Computed values

Task: estimate the r²SCAN+SOC result for a hexagonal Hf$_4$AuSnN$_2$(11$\bar{2}$0) slab [P$\bar{6}$m2] (4.8 Å film).
Answer: density of states within about 0.2 eV of the Fermi energy 0.581 states/eV per atom